{"compound": "reaction of MoF5 vapor with 5 equiv of Al(CH3)3 gas yielding solid molybdenum, 5 equiv of Al(CH3)2F gas and 5/2 equiv of C2H6 gas", "method": "RPBE//rev-vdW-DF2", "remark": "this method missed its lab check, putting depositions too far uphill", "reaction energy (electronic) [eV]": -7.60, "reaction free energy at 200 °C with each gas at 1 bar [eV]": -7.88, "reaction free energy at 300 °C with each gas at 1 bar [eV]": -7.98, "reaction free energy at 400 °C with each gas at 1 bar [eV]": -8.08}
{"compound": "the reaction Co(Me-amd)2(g) + 7 CH3CH(CH3)OH(g) → Co(s) + 7 CH3C(CH3)O(g) + 2 N2(g) + 8 CH4(g)", "system": "Me-amd: N,N'-dimethylacetamidinate", "method": "rev-vdW-DF2", "remark": "this method missed its lab check, putting depositions too far uphill", "reaction energy (electronic) [eV]": -2.13, "reaction free energy at 200 °C with each gas at 1 bar [eV]": -9.61, "reaction free energy at 300 °C with each gas at 1 bar [eV]": -10.95, "reaction free energy at 400 °C with each gas at 1 bar [eV]": -12.27}
{"compound": "the reaction WCl6(g) + 2 NH3(g) → W(s) + N2(g) + 6 HCl(g)", "method": "rev-vdW-DF2", "remark": "this method missed its lab check, putting depositions too far uphill", "reaction energy (electronic) [eV]": 2.96, "reaction free energy at 200 °C with each gas at 1 bar [eV]": -0.32, "reaction free energy at 300 °C with each gas at 1 bar [eV]": -0.87, "reaction free energy at 400 °C with each gas at 1 bar [eV]": -1.43}
{"compound": "reaction TiCpCl3(g) + 17/3 SiH2Cl2(g) → TiSi2(s) + 5/3 CH3CCH(g) + 11/3 SiCl2(g) + 4/3 H2(g) + 7 HCl(g)", "method": "RPBE//rev-vdW-DF2", "remark": "this method missed its lab check, putting depositions too far uphill", "reaction energy (electronic) [eV]": 12.39, "reaction free energy at 200 °C with each gas at 1 bar [eV]": 7.26, "reaction free energy at 300 °C with each gas at 1 bar [eV]": 6.27, "reaction free energy at 400 °C with each gas at 1 bar [eV]": 5.28}
{"compound": "reaction CoCp(CO)2(g) + Si2H6(g) → CoSi2(s) + CpH(g) + 2 CO(g) + 5/2 H2(g)", "method": "RPBE//rev-vdW-DF2", "remark": "this method missed its lab check, putting depositions too far uphill", "reaction energy (electronic) [eV]": 0.11, "reaction free energy at 200 °C with each gas at 1 bar [eV]": -2.01, "reaction free energy at 300 °C with each gas at 1 bar [eV]": -2.42, "reaction free energy at 400 °C with each gas at 1 bar [eV]": -2.83}